Formula, Space group, System, Method, Remark, Result
monoclinic Nb6C5, C2/m, -, r2SCAN+SOC, -, N(E) within ~0.4 eV of EF 0.346 states/eV per atom
Ni2CoPt6Mg3, C2/m, -, MACE-MPA-0 (machine-learned potential), -, lowest zone-center optical phonon frequency (negative if imaginary) 58.17 cm⁻¹
HfMnAu4, P4/mmm, at 16 GPa, DFT-PBEsol, -, N(E) within ~0.2 eV of EF 0.424 states/eV per atom; spin polarization P close to the Fermi level 14.19 %; maximum local spin moment 3.810 Bohr magnetons
CrSe2, Pa-3, -, DFT-HSE06, -, N(E) within ~0.4 eV of EF 0.239 states/eV per atom; spin polarization P close to the Fermi level 57.44 %; maximum local spin moment 2.980 Bohr magnetons
Pd2Pt, Cmcm, -4.5% uniaxial strain along [001], r2SCAN+SOC, -, N(E) within ~0.2 eV of EF 1.579 states/eV per atom; E(ε) − E(0) 6.935 meV atom⁻¹; axial stress under uniaxial loading (tensile positive) -3.001 GPa
HgCd2AsI3, Pm, -, DFT (LDA), -, cell volume per atom 35.0 Å³/atom
SrSe2, C2/c, on the lattice of SrS2, PBEsol+D3, -, "calculated direct gap Eg,dir 0.235 eV"
Hf5TiS6, P-62m, +1% biaxial strain in the (0001) plane, DFT-PBEsol, without LO-TO splitting, highest-frequency Γ mode without LO–TO splitting 361 cm⁻¹
IrPdGe, P-62m, -, DFT-PBEsol, -, lowest zone-center optical phonon frequency (negative if imaginary) 45.86 cm⁻¹
ZnCdMgO3, P21/m, -, DFT (LDA), doubtful: it includes the strain energy of another functional's geometry, formation energy per atom -1.95 eV per atom
TiW2Al2, P4/mbm, -, DFT-HSE06, -, N(E) within ~0.2 eV of EF 0.204 states/eV per atom
AgCaSrAs, F-43m, -, DFT-PBEsol, -, cell volume per atom 25.1 Å³/atom
CrRbS2, R3m, -, PBEsol+DMFT, -, highest long-lived on-site d-electron moment in the paramagnetic (PM) phase 3.155 Bohr magnetons; largest instantaneous d-shell moment m_inst 3.353 Bohr magnetons
CuPt2W, P4/mmm, -, TM, -, N(E) within ~0.2 eV of EF 0.461 states/eV per atom; mean magnitude of the group velocity on the Fermi surface 5.509 10⁵ m/s
Ga3AlPAs3, Pmm2, -, DFT-PBEsol, -, cell volume per atom 22.1 Å³/atom
SrRbCsSe2O8, R3m, -, DFT-HSE06, -, "calculated direct gap Eg,dir 6.079 eV"